PBE gives Fe2ZnGe (space group P4/mmm) a magnetic moment of 0.37 μB per atom.